Calculated properties

Q: What does r²SCAN give for orthorhombic Pt2NiV [Pmmn] (remark: metallic, and in good metals electrons carry most of the heat)?
A: The B/G ratio is 2.74, the longitudinal sound velocity is 5.02 km s⁻¹, the shear-wave speed cs is 2.49 km s⁻¹, the average speed of sound is 2.79 km s⁻¹, the Debye temperature is 350 K and the minimum lattice thermal conductivity κ_min is 0.99 W/mK.

Q: What does r2SCAN+U give for monoclinic FeLi3O2F2 [P2/c]?
A: The electron DOS mass mde is 21 m₀, the effective density of states for electrons at T = 300 K is 2.4e+21 per cm³, the energy of the next same-spin conduction band above the lowest conduction band is 0.00 eV, the effective mass of a hole (m*h) is 24 m₀, the hole DOS mass mdh is 18 m₀ and the valence-band effective DOS at 300 K is 2e+21 per cm³.

Q: What does r²SCAN give for triclinic ordered Ga1.75Al0.25O3 [P-1]?
A: The ⟨q_Bader⟩(Ga) is 1.98 e, the ⟨q_Bader⟩(Al) is 2.59 e and the ⟨q_Bader⟩(O) is -1.37 e.

Q: What does r²SCAN give for trigonal LiNaSiF6 [P312]?
A: The formation energy per atom is -3.37 eV/atom.